Simulation summary

Q: What does DFT-r2SCAN give for orthorhombic Ca3NiP2 [Pnma]?
A: The surface energy of the most stable facet and termination is 0.64 J m-2 and the electron work function for the energetically most favorable surface orientation and termination is 2.64 eV.

Task: estimate the r²SCAN+rVV10 result for hexagonal ScIn3P4 [P6_3mc].
Answer: formation energy per atom -0.52 eV atom⁻¹

Q: What does DFT-r2SCAN give for tetragonal Ta8SbSe [P4_2/mmc]?
A: The density ρ is 15.31 g cm⁻³, the E_hull (compound itself excluded from the hull) is 180 meV per atom, the E_coh per atom is 6.95 eV atom⁻¹ and the N(EF) is 0.38 per eV per atom.

Task: estimate the DFT-r2SCAN result for hexagonal ScHBr2 [P6_3/mmc].
Answer: bulk modulus B 24 GPa

Task: estimate the DFT-r2SCAN result for KAlTe2 [I4/mcm].
Answer: magnetic moment 0.00 μ_B/atom

Task: estimate the r²SCAN+rVV10 result for triclinic BeInAl2AsSe4 [P1].
Answer: volume 23.6 Å³/atom

Task: estimate the DFT-HSE06 result for hexagonal TlGaO3 [P6_3/mmc].
Answer: formation energy per atom -1.24 eV atom⁻¹

Q: What does the study of a defect (r²SCAN, against HSE06's band edges, with one trapped carrier's self-interaction removed) give for the Li interstitial in cubic LuAlO3 [Ia-3]?
A: The formation energy of the defect with the Fermi level at mid-gap, under growth conditions that favour it is 0.59 eV and the Li_i formation energy (EF at midgap, elemental Li reference) is -0.08 eV.

Q: What does RPBE give for the (010) face of orthorhombic HfPo4Te [Cmcm] (slab: large)?
A: The E_ads of OCH3 (RPBE) is 1.38 eV.

Task: estimate the r²SCANh result for Cu23ZnThAs7S32 [Cm].
Answer: volume 18.5 Å³/atom

Q: What does DFT-r2SCAN give for Au2Al3Si [Pn-3m]?
A: The G-modulus is 44 GPa and the Young's modulus E is 117 GPa.

Q: What does DFT-HSE06 give for orthorhombic IrS2 [Pnma]?
A: The valence band complexity factor Nv*K* from HSE06 is 3.5, the HSE06 hole effective mass along the lightest direction is 1.12 m₀, the HSE06 hole effective mass along the heaviest direction is 3.73 m₀, the smallest HSE06 direct gap between the top two valence bands near the band edge is 0.02 eV, the assured HSE06 complexity factor for holes is 3.5 and the assured HSE06 hole DOS effective mass is 3.70 m₀.

Q: What does DFT-r2SCAN give for monoclinic ThZrO4 [P2/c]?
A: The calculated bandgap is 4.77 eV.

Task: estimate the DFT-r2SCAN result for monoclinic La2ScZr4S10 [C2/m].
Answer: density ρ 4.61 g cm⁻³, E_hull (compound itself excluded from the hull) 60 meV per atom, E_coh per atom 5.84 eV atom⁻¹ and N(EF) 0.28 per eV per atom

Q: What does DFT-r2SCAN give for monoclinic ErTi31C31H [C2/m] (remark: 4f moments left out)?
A: The magnetic moment is 0.00 μ_B/atom.

Task: estimate the DFT-r2SCAN result for triclinic BaMo2S3 [P-1].
Answer: magnetic moment 0.00 μ_B/atom